Relaxed structures from a DFT study of CHN(CH)CH2CHN adsorbed on Co/Si-terminated CoSi2(110)

They can include metastable forms and reference structures, such as a clean host or a free molecule. Learned potentials proposed many of the starting structures, and made any amorphous part.

A slab (C4Co30H5N2Si60), relaxed in rev-vdW-DF2 with the first 54 atoms held:
101
Lattice="11.3475 0 0 -3.7825 10.6985 0 0 0 25" pbc="T T F"
Co 0 0 6
Si 6.935 0.446 6
Si 9.456 1.337 6
Co 5.043 1.783 6
Si 0.63 2.229 6
Si 3.152 3.12 6
Co -1.261 3.566 6
Si 5.674 4.012 6
Si 8.195 4.904 6
Co 3.783 5.349 6
Si -0.63 5.795 6
Si 1.891 6.687 6
Co -2.522 7.132 6
Si 4.413 7.578 6
Si 6.935 8.47 6
Co 2.522 8.915 6
Si -1.891 9.361 6
Si 0.63 10.253 6
Si 1.261 0.446 7.891
Co 8.195 0.892 7.891
Si 3.783 1.337 7.891
Si 6.304 2.229 7.891
Co 1.891 2.675 7.891
Si 8.826 3.12 7.891
Si 0 4.012 7.891
Co 6.935 4.458 7.891
Si 2.522 4.904 7.891
Si 5.043 5.795 7.891
Co 0.63 6.241 7.891
Si 7.565 6.687 7.891
Si -1.261 7.578 7.891
Co 5.674 8.024 7.891
Si 1.261 8.47 7.891
Si 3.782 9.361 7.891
Co -0.63 9.807 7.891
Si 6.304 10.253 7.891
Co 0 0 9.783
Si 6.935 0.446 9.783
Si 9.456 1.337 9.783
Co 5.043 1.783 9.783
Si 0.63 2.229 9.783
Si 3.152 3.12 9.783
Co -1.261 3.566 9.783
Si 5.674 4.012 9.783
Si 8.195 4.904 9.783
Co 3.783 5.349 9.783
Si -0.63 5.795 9.783
Si 1.891 6.687 9.783
Co -2.522 7.132 9.783
Si 4.413 7.578 9.783
Si 6.935 8.47 9.783
Co 2.522 8.915 9.783
Si -1.891 9.361 9.783
Si 0.63 10.253 9.783
Co 8.21 0.901 11.633
Co 6.931 4.458 11.615
Co -0.653 9.79 11.627
Si 1.249 0.442 11.697
Si 3.798 1.303 11.654
Si 6.302 2.228 11.677
Co 1.906 2.684 11.746
Si 8.825 3.132 11.698
Si -0.023 4.009 11.69
Si 2.556 4.885 11.66
Si 5.041 5.803 11.694
Co 0.631 6.238 11.68
Si 7.575 6.676 11.694
Si -1.283 7.569 11.7
Co 5.671 8.038 11.702
Si 1.261 8.494 11.693
Si 3.755 9.393 11.675
Si 6.319 10.266 11.688
Si 1.897 6.698 13.44
Si 6.937 0.426 13.5
Si 9.426 1.312 13.539
Co 5.049 1.763 13.531
Si 0.544 2.214 13.488
Si 5.706 3.97 13.535
Si -0.68 5.762 13.487
Si 4.409 7.683 13.543
Si 6.993 8.482 13.49
Si -1.873 9.359 13.543
Si 0.592 10.278 13.515
Si 3.208 3.073 13.612
Co 10.044 3.566 13.585
Si 8.112 4.883 13.559
Co 3.811 5.379 13.569
Co 8.824 7.111 13.584
Co 2.471 8.95 13.633
Co 7.562 10.693 13.579
N 2.935 4.317 14.897
C 4.294 6.736 15.135
C 2.053 7.598 15.106
H 5.097 6.291 15.728
H 1.19 7.824 15.741
N 3.12 6.988 15.85
C 2.533 4.562 16.08
H 2.052 3.779 16.685
C 2.721 5.92 16.763
H 1.785 6.205 17.27
H 3.49 5.798 17.548

A slab (C4Co30H5N2Si60), relaxed in rev-vdW-DF2 with the first 54 atoms held:
101
Lattice="11.3475 0 0 -3.7825 10.6985 0 0 0 25" pbc="T T F"
Co 0 0 6
Si 6.935 0.446 6
Si 9.456 1.337 6
Co 5.043 1.783 6
Si 0.63 2.229 6
Si 3.152 3.12 6
Co -1.261 3.566 6
Si 5.674 4.012 6
Si 8.195 4.904 6
Co 3.783 5.349 6
Si -0.63 5.795 6
Si 1.891 6.687 6
Co -2.522 7.132 6
Si 4.413 7.578 6
Si 6.935 8.47 6
Co 2.522 8.915 6
Si -1.891 9.361 6
Si 0.63 10.253 6
Si 1.261 0.446 7.891
Co 8.195 0.892 7.891
Si 3.783 1.337 7.891
Si 6.304 2.229 7.891
Co 1.891 2.675 7.891
Si 8.826 3.12 7.891
Si 0 4.012 7.891
Co 6.935 4.458 7.891
Si 2.522 4.904 7.891
Si 5.043 5.795 7.891
Co 0.63 6.241 7.891
Si 7.565 6.687 7.891
Si -1.261 7.578 7.891
Co 5.674 8.024 7.891
Si 1.261 8.47 7.891
Si 3.782 9.361 7.891
Co -0.63 9.807 7.891
Si 6.304 10.253 7.891
Co 0 0 9.783
Si 6.935 0.446 9.783
Si 9.456 1.337 9.783
Co 5.043 1.783 9.783
Si 0.63 2.229 9.783
Si 3.152 3.12 9.783
Co -1.261 3.566 9.783
Si 5.674 4.012 9.783
Si 8.195 4.904 9.783
Co 3.783 5.349 9.783
Si -0.63 5.795 9.783
Si 1.891 6.687 9.783
Co -2.522 7.132 9.783
Si 4.413 7.578 9.783
Si 6.935 8.47 9.783
Co 2.522 8.915 9.783
Si -1.891 9.361 9.783
Si 0.63 10.253 9.783
Si 6.225 10.197 11.547
Si 1.206 0.511 11.63
Co 8.184 0.875 11.64
Co 6.95 4.48 11.63
Co 5.712 7.96 11.606
Si 3.795 1.372 11.71
Si 6.303 2.237 11.702
Co 1.872 2.697 11.657
Si 8.821 3.113 11.689
Si -0.022 4.016 11.713
Si 2.52 4.901 11.704
Si 5.03 5.752 11.699
Co 0.616 6.246 11.651
Si -1.283 7.6 11.745
Si 1.28 8.443 11.666
Si 3.813 9.322 11.651
Si 7.644 6.695 11.768
Co -0.632 9.837 11.792
Co 7.311 10.643 13.378
Si 0.5 2.141 13.541
Si 5.72 3.987 13.525
Si 8.171 4.946 13.538
Si -0.608 5.759 13.528
Si 1.943 6.659 13.521
Si 4.497 7.497 13.539
Co 2.649 8.848 13.496
Si 0.827 10.146 13.528
Si 6.969 0.424 13.582
Co 5.037 1.804 13.616
Si 3.107 3.054 13.606
Co 10.032 3.593 13.561
Co 3.795 5.277 13.571
Si 6.896 8.418 13.574
Si -1.928 9.907 13.619
Si 9.348 1.398 13.65
Co -2.465 7.129 13.741
C 1.958 2.023 14.821
C 4.025 0.576 14.867
N -1.839 8.636 14.888
N 2.523 0.621 14.976
H 1.801 2.481 15.811
H 4.503 0.585 15.858
C -1.705 9.131 16.066
C -1.697 10.642 16.238
H 1.042 0.253 16.441
H -1.715 8.501 16.966
H 2.713 0.27 17.082

A slab (C4Co30H5N2Si60), relaxed in rev-vdW-DF2 with the first 54 atoms held:
101
Lattice="11.3475 0 0 -3.7825 10.6985 0 0 0 25" pbc="T T F"
Co 0 0 6
Si 6.935 0.446 6
Si 9.456 1.337 6
Co 5.043 1.783 6
Si 0.63 2.229 6
Si 3.152 3.12 6
Co -1.261 3.566 6
Si 5.674 4.012 6
Si 8.195 4.904 6
Co 3.783 5.349 6
Si -0.63 5.795 6
Si 1.891 6.687 6
Co -2.522 7.132 6
Si 4.413 7.578 6
Si 6.935 8.47 6
Co 2.522 8.915 6
Si -1.891 9.361 6
Si 0.63 10.253 6
Si 1.261 0.446 7.891
Co 8.195 0.892 7.891
Si 3.783 1.337 7.891
Si 6.304 2.229 7.891
Co 1.891 2.675 7.891
Si 8.826 3.12 7.891
Si 0 4.012 7.891
Co 6.935 4.458 7.891
Si 2.522 4.904 7.891
Si 5.043 5.795 7.891
Co 0.63 6.241 7.891
Si 7.565 6.687 7.891
Si -1.261 7.578 7.891
Co 5.674 8.024 7.891
Si 1.261 8.47 7.891
Si 3.782 9.361 7.891
Co -0.63 9.807 7.891
Si 6.304 10.253 7.891
Co 0 0 9.783
Si 6.935 0.446 9.783
Si 9.456 1.337 9.783
Co 5.043 1.783 9.783
Si 0.63 2.229 9.783
Si 3.152 3.12 9.783
Co -1.261 3.566 9.783
Si 5.674 4.012 9.783
Si 8.195 4.904 9.783
Co 3.783 5.349 9.783
Si -0.63 5.795 9.783
Si 1.891 6.687 9.783
Co -2.522 7.132 9.783
Si 4.413 7.578 9.783
Si 6.935 8.47 9.783
Co 2.522 8.915 9.783
Si -1.891 9.361 9.783
Si 0.63 10.253 9.783
Si 3.746 1.305 11.635
Co 1.902 2.711 11.609
Co 0.643 6.239 11.629
Co -0.658 9.769 11.613
Si 1.282 0.479 11.651
Co 8.194 0.89 11.655
Si 6.29 2.195 11.683
Si 8.829 3.125 11.709
Si -0.011 4.02 11.697
Co 6.92 4.44 11.662
Si 2.555 4.92 11.738
Si 5.038 5.777 11.714
Si 7.592 6.654 11.727
Si -1.286 7.538 11.735
Si 1.257 8.465 11.684
Si 3.775 9.363 11.668
Si 6.304 10.303 11.657
Co 5.719 8.021 11.775
Si 5.575 3.855 13.448
Si 4.291 7.568 13.439
Co 0.057 0.101 13.497
Si 6.878 0.406 13.476
Si 9.497 1.373 13.512
Co 4.941 1.667 13.485
Si -0.589 5.816 13.55
Si 7.055 8.659 13.506
Si 0.683 2.314 13.558
Si 3.097 3.076 13.584
Co -1.249 3.601 13.565
Si 8.143 4.856 13.597
Si 1.835 6.644 13.572
Co 2.494 8.892 13.554
Si -1.847 9.397 13.566
Si 0.548 10.166 13.569
Co 3.831 5.334 13.72
Co 8.829 7.056 13.675
C 6.715 4.321 14.899
N 7.452 7.611 14.905
C 4.739 5.637 15.335
H 7.133 3.511 15.518
N 5.973 5.247 15.713
C 6.774 7.415 15.976
H 4.304 6.32 16.086
H 5.98 8.129 16.252
C 6.741 6.082 16.681
H 7.735 5.637 16.817
H 6.21 6.134 17.641

A slab (C4Co30H5N2Si60), relaxed in rev-vdW-DF2 with the first 54 atoms held:
101
Lattice="11.3475 0 0 -3.7825 10.6985 0 0 0 25" pbc="T T F"
Co 0 0 6
Si 6.935 0.446 6
Si 9.456 1.337 6
Co 5.043 1.783 6
Si 0.63 2.229 6
Si 3.152 3.12 6
Co -1.261 3.566 6
Si 5.674 4.012 6
Si 8.195 4.904 6
Co 3.783 5.349 6
Si -0.63 5.795 6
Si 1.891 6.687 6
Co -2.522 7.132 6
Si 4.413 7.578 6
Si 6.935 8.47 6
Co 2.522 8.915 6
Si -1.891 9.361 6
Si 0.63 10.253 6
Si 1.261 0.446 7.891
Co 8.195 0.892 7.891
Si 3.783 1.337 7.891
Si 6.304 2.229 7.891
Co 1.891 2.675 7.891
Si 8.826 3.12 7.891
Si 0 4.012 7.891
Co 6.935 4.458 7.891
Si 2.522 4.904 7.891
Si 5.043 5.795 7.891
Co 0.63 6.241 7.891
Si 7.565 6.687 7.891
Si -1.261 7.578 7.891
Co 5.674 8.024 7.891
Si 1.261 8.47 7.891
Si 3.782 9.361 7.891
Co -0.63 9.807 7.891
Si 6.304 10.253 7.891
Co 0 0 9.783
Si 6.935 0.446 9.783
Si 9.456 1.337 9.783
Co 5.043 1.783 9.783
Si 0.63 2.229 9.783
Si 3.152 3.12 9.783
Co -1.261 3.566 9.783
Si 5.674 4.012 9.783
Si 8.195 4.904 9.783
Co 3.783 5.349 9.783
Si -0.63 5.795 9.783
Si 1.891 6.687 9.783
Co -2.522 7.132 9.783
Si 4.413 7.578 9.783
Si 6.935 8.47 9.783
Co 2.522 8.915 9.783
Si -1.891 9.361 9.783
Si 0.63 10.253 9.783
Co 1.856 2.717 11.615
Co 0.65 6.256 11.648
Co -0.643 9.809 11.604
Si 6.344 10.197 11.649
Si 1.284 0.473 11.653
Co 8.217 0.887 11.727
Si 3.757 1.357 11.678
Si 6.268 2.251 11.669
Si 8.851 3.149 11.71
Co 6.945 4.432 11.65
Si 2.527 4.924 11.686
Si 5.048 5.767 11.669
Si 7.579 6.667 11.66
Si -1.256 7.581 11.677
Si 1.263 8.491 11.705
Si 3.764 9.343 11.691
Si -0.051 4.03 11.756
Co 5.666 8.013 11.759
Si 6.773 0.495 13.367
Si 9.605 1.331 13.381
Co 0.05 0.074 13.514
Si 3.087 3.145 13.533
Si 5.643 4.022 13.531
Si 8.159 4.973 13.512
Co 3.768 5.362 13.536
Si -0.586 5.8 13.542
Co -2.486 7.121 13.523
Co 4.984 1.803 13.563
Si 0.69 2.271 13.57
Si 1.892 6.726 13.56
Si 4.429 7.554 13.645
Si 7.002 8.436 13.62
Co 2.473 9.05 13.627
Si -1.872 9.354 13.557
Si 0.502 10.249 13.555
Co 10.003 3.616 13.75
N 9.239 2.154 14.903
C 4.099 8.916 14.893
C 6.445 9.722 14.861
N 5.086 9.899 15.21
H 7.109 9.997 15.704
H 3.474 8.692 15.777
C 8.852 1.647 16.007
C 8.568 0.168 16.272
H 7.501 0.074 16.54
H 8.724 2.287 16.896
H 5.364 10.599 17.18

A slab (C4Co30H5N2Si60), relaxed in rev-vdW-DF2 with the first 54 atoms held:
101
Lattice="11.3475 0 0 -3.7825 10.6985 0 0 0 25" pbc="T T F"
Co 0 0 6
Si 6.935 0.446 6
Si 9.456 1.337 6
Co 5.043 1.783 6
Si 0.63 2.229 6
Si 3.152 3.12 6
Co -1.261 3.566 6
Si 5.674 4.012 6
Si 8.195 4.904 6
Co 3.783 5.349 6
Si -0.63 5.795 6
Si 1.891 6.687 6
Co -2.522 7.132 6
Si 4.413 7.578 6
Si 6.935 8.47 6
Co 2.522 8.915 6
Si -1.891 9.361 6
Si 0.63 10.253 6
Si 1.261 0.446 7.891
Co 8.195 0.892 7.891
Si 3.783 1.337 7.891
Si 6.304 2.229 7.891
Co 1.891 2.675 7.891
Si 8.826 3.12 7.891
Si 0 4.012 7.891
Co 6.935 4.458 7.891
Si 2.522 4.904 7.891
Si 5.043 5.795 7.891
Co 0.63 6.241 7.891
Si 7.565 6.687 7.891
Si -1.261 7.578 7.891
Co 5.674 8.024 7.891
Si 1.261 8.47 7.891
Si 3.782 9.361 7.891
Co -0.63 9.807 7.891
Si 6.304 10.253 7.891
Co 0 0 9.783
Si 6.935 0.446 9.783
Si 9.456 1.337 9.783
Co 5.043 1.783 9.783
Si 0.63 2.229 9.783
Si 3.152 3.12 9.783
Co -1.261 3.566 9.783
Si 5.674 4.012 9.783
Si 8.195 4.904 9.783
Co 3.783 5.349 9.783
Si -0.63 5.795 9.783
Si 1.891 6.687 9.783
Co -2.522 7.132 9.783
Si 4.413 7.578 9.783
Si 6.935 8.47 9.783
Co 2.522 8.915 9.783
Si -1.891 9.361 9.783
Si 0.63 10.253 9.783
Si -1.182 7.635 11.546
Co 1.876 2.652 11.629
Co 0.641 6.258 11.64
Si 7.62 6.621 11.63
Co -0.668 9.871 11.606
Co 8.21 0.885 11.651
Si 3.796 1.381 11.7
Si 6.306 2.231 11.704
Si 8.848 3.116 11.713
Si 0.005 4.019 11.689
Co 6.954 4.434 11.657
Si 2.523 4.895 11.701
Si 5.031 5.76 11.71
Si 1.23 8.508 11.651
Si 3.764 9.386 11.666
Si 6.327 10.23 11.745
Si 1.182 0.437 11.768
Co 5.676 7.992 11.793
Co -2.266 7.187 13.377
Si 6.882 0.473 13.521
Si 9.436 1.373 13.526
Si 0.658 2.186 13.54
Si 3.105 3.143 13.526
Si 8.328 4.99 13.541
Si 4.217 7.683 13.528
Co 2.395 8.981 13.495
Si 0.548 10.333 13.539
Co 5.031 1.855 13.571
Co -1.205 3.537 13.561
Si 5.72 4.077 13.606
Co 3.789 5.326 13.616
Si 1.857 6.707 13.582
Si 6.973 7.924 13.618
Si -1.851 9.412 13.574
Co 11.293 0.003 13.742
Si -0.522 5.732 13.651
C 6.87 5.109 14.821
C 4.802 6.554 14.866
N 6.884 9.193 14.888
N 6.304 6.51 14.975
H 7.027 4.649 15.81
H 4.323 6.546 15.857
C 6.749 8.698 16.066
C 6.743 7.187 16.238
H 7.786 6.877 16.44
H 6.76 9.327 16.967
H 6.115 6.861 17.083
